Computed values

Pb4Se2STe (Cm), +1% uniaxial strain along [001] by HSE06 => longest S bond length in the first coordination shell 3.100 angstrom
LaAuSO2 (P21), -3.6% biaxial strain in the (001) plane by HSE06 => longest S bond length in the first coordination shell 2.318 angstrom, out-of-plane strain ε⊥ for the (001) orientation 2.435 %
CsMgAgS2 (cesium magnesium silver sulfide) (Cmme), biaxial ε∥ = -1.5%, (010) plane by HSE06 => longest S bond length in the first coordination shell 2.465 angstrom, out-of-plane strain ε⊥ for the (010) orientation 0.898 %
SnS (Cmc21), -4.5% biaxial strain in the (001) plane by r2SCAN+rVV10 => longest S bond length in the first coordination shell 2.612 angstrom, out-of-plane strain ε⊥ for the (001) orientation 6.443 %
Cs1 H1 S1 (P2_1/m), biaxial ε∥ = +0.5%, (010) plane by r2SCAN => longest S bond length in the first coordination shell 1.344 angstrom
Cd3 Hg2 S4 Te1 (Imm2), pressurized to 2 GPa by r2SCAN => longest S bond length in the first coordination shell 2.562 angstrom, volume change -3.332 %
CdHg3STe3 (Amm2), +0.8% biaxial strain in the (001) plane by r2SCAN => longest S bond length in the first coordination shell 2.645 angstrom, out-of-plane strain ε⊥ for the (001) orientation -1.166 %
In1 S3 Sb1 (Cmc2_1), ε_[010] = -1.2%, uniaxial by r2SCAN+D3(BJ) => longest S bond length in the first coordination shell 2.987 angstrom, average lateral strain 0.118 %
Mg4 S1 Te3 (Cm), biaxial ε∥ = -2%, (001) plane by r2SCAN => longest S bond length in the first coordination shell 2.540 angstrom, out-of-plane strain ε⊥ for the (001) orientation 2.314 %
Bi2 S2 Te1 (C2/m), ε_[100] = +1.5%, uniaxial by r2SCAN+D3(BJ) => longest S bond length in the first coordination shell 2.766 angstrom, average lateral strain -0.530 %
VS (vanadium sulfide) (Pnma), biaxial ε∥ = +0.5%, (001) plane by PBEsol => longest S bond length in the first coordination shell 2.467 angstrom, out-of-plane strain ε⊥ for the (001) orientation -0.442 %
Ba5SSe4 (Immm), +1.6% uniaxial strain along [010] by r2SCAN => longest S bond length in the first coordination shell 3.356 angstrom, average lateral strain -0.218 %
NiGa2S4 (nickel gallium sulfide) (C2/m), ε_[010] = -1.5%, uniaxial by rVV10 => longest S bond length in the first coordination shell 2.420 angstrom, average lateral strain 0.348 %
orthorhombic SiS2 (Ibam) by r2SCAN+D3(BJ) => longest S bond length in the first coordination shell 2.128 angstrom
Cl1 Hf1 S2 Tl1 (P2_1/m), ε_[010] = +1.5%, uniaxial by r2SCAN => longest S bond length in the first coordination shell 2.613 angstrom, average lateral strain -0.394 %
K1 S2 Sb1 (C2/c), ε_[010] = +0.75%, uniaxial by r2SCAN => longest S bond length in the first coordination shell 2.773 angstrom, average lateral strain -0.177 %